Simulation summary

At the unimolecular rate theory on ωB97M-V//PBE0-D3(BJ) level, gaseous WO2I (10 Pa in a N2 background of 100 Pa) (remark: this method missed its lab check on main-group rates; spin-contaminated) shows a log10 of an upper bound on the total one-step unimolecular decomposition rate in s⁻¹ at 100 °C of -31.2, a log10 of an upper bound on the total one-step unimolecular decomposition rate in s⁻¹ at 200 °C of -22.1, a log10 of an upper bound on the total one-step unimolecular decomposition rate in s⁻¹ at 300 °C of -16.2 and a log10 of an upper bound on the total one-step unimolecular decomposition rate in s⁻¹ at 400 °C of -12.1.
According to unimolecular rate theory on PBE0-D3(BJ), gaseous TiI3 (10 Pa in a N2 background of 100 Pa) (remark: the same calculation in ωB97M-V missed its lab check on main-group rates) has a log10 of an upper bound on the total one-step unimolecular decomposition rate in s⁻¹ at 100 °C of -24.8, a log10 of an upper bound on the total one-step unimolecular decomposition rate in s⁻¹ at 200 °C of -17.0, a log10 of an upper bound on the total one-step unimolecular decomposition rate in s⁻¹ at 300 °C of -12.0, a log10 of an upper bound on the total one-step unimolecular decomposition rate in s⁻¹ at 400 °C of -8.6 and a lower bound on decomposition temperature T_dec, defined by a total one-step unimolecular rate of 0.01 s⁻¹ of 760 °C.
According to unimolecular rate theory on r²SCAN-D4//PBE0-D3(BJ), gaseous CH2CCCCH2 (10 Pa in a N2 background of 100 Pa) (remark: the same calculation in ωB97M-V missed its lab check on main-group rates; faster routes may be missing) has a log10 of an upper bound on the total one-step unimolecular decomposition rate in s⁻¹ at 100 °C of -29.3, a log10 of an upper bound on the total one-step unimolecular decomposition rate in s⁻¹ at 200 °C of -19.5, a log10 of an upper bound on the total one-step unimolecular decomposition rate in s⁻¹ at 300 °C of -13.0, a log10 of an upper bound on the total one-step unimolecular decomposition rate in s⁻¹ at 400 °C of -8.5 and a lower bound on decomposition temperature T_dec, defined by a total one-step unimolecular rate of 0.01 s⁻¹ of 630 °C.
According to unimolecular rate theory on PBE0-D3(BJ), gaseous NbBr4 (10 Pa in a N2 background of 100 Pa) (remark: the same calculation in ωB97M-V missed its lab check on main-group rates) has a log10 of an upper bound on the total one-step unimolecular decomposition rate in s⁻¹ at 100 °C of -30.3, a log10 of an upper bound on the total one-step unimolecular decomposition rate in s⁻¹ at 200 °C of -20.6, a log10 of an upper bound on the total one-step unimolecular decomposition rate in s⁻¹ at 300 °C of -14.5 and a log10 of an upper bound on the total one-step unimolecular decomposition rate in s⁻¹ at 400 °C of -10.4.
At the unimolecular rate theory on r²SCAN-D4//PBE0-D3(BJ) level, gaseous Al(CH3)BrCl (10 Pa in a N2 background of 100 Pa) (remark: the same calculation in ωB97M-V missed its lab check on main-group rates) shows a log10 of an upper bound on the total one-step unimolecular decomposition rate in s⁻¹ at 100 °C of -26.9, a log10 of an upper bound on the total one-step unimolecular decomposition rate in s⁻¹ at 200 °C of -17.6, a log10 of an upper bound on the total one-step unimolecular decomposition rate in s⁻¹ at 300 °C of -11.8, a log10 of an upper bound on the total one-step unimolecular decomposition rate in s⁻¹ at 400 °C of -7.8 and a lower bound on decomposition temperature T_dec, defined by a total one-step unimolecular rate of 0.01 s⁻¹ of 655 °C.
At the unimolecular rate theory on ωB97M(2)//PBE0-D3(BJ) level, gaseous WI3 (10 Pa in a N2 background of 100 Pa) (remark: the same calculation in ωB97M-V missed its lab check on main-group rates) shows a log10 of an upper bound on the total one-step unimolecular decomposition rate in s⁻¹ at 100 °C of -27.6, a log10 of an upper bound on the total one-step unimolecular decomposition rate in s⁻¹ at 200 °C of -19.2, a log10 of an upper bound on the total one-step unimolecular decomposition rate in s⁻¹ at 300 °C of -13.8 and a log10 of an upper bound on the total one-step unimolecular decomposition rate in s⁻¹ at 400 °C of -10.1.
At the unimolecular rate theory on CCSD(T)//PBE0-D3(BJ) level, gaseous TaH3Cp2 (10 Pa in 100 Pa of N2) (remark: the same calculation in ωB97M-V missed its lab check on main-group rates; the fastest channel needs a change of spin, so may be far slower) shows a log10 of an upper bound on the total one-step unimolecular decomposition rate in s⁻¹ at 100 °C of -0.4, a log10 of an upper bound on the total one-step unimolecular decomposition rate in s⁻¹ at 200 °C of 3.4, a log10 of an upper bound on the total one-step unimolecular decomposition rate in s⁻¹ at 300 °C of 5.6, a log10 of an upper bound on the total one-step unimolecular decomposition rate in s⁻¹ at 400 °C of 6.4 and a lower bound on decomposition temperature T_dec, defined by a total one-step unimolecular rate of 0.01 s⁻¹ of 70 °C.
According to unimolecular rate theory on PBE0-D3(BJ), gaseous cyclo[C(CH2CH3)CH2CH2CH2CH2CH] (10 Pa in a N2 background of 100 Pa) (remark: the same calculation in ωB97M-V missed its lab check on main-group rates; faster routes may be missing) has a log10 of an upper bound on the total one-step unimolecular decomposition rate in s⁻¹ at 100 °C of -21.8, a log10 of an upper bound on the total one-step unimolecular decomposition rate in s⁻¹ at 200 °C of -14.2, a log10 of an upper bound on the total one-step unimolecular decomposition rate in s⁻¹ at 300 °C of -8.7, a log10 of an upper bound on the total one-step unimolecular decomposition rate in s⁻¹ at 400 °C of -4.6 and a lower bound on decomposition temperature T_dec, defined by a total one-step unimolecular rate of 0.01 s⁻¹ of 480 °C.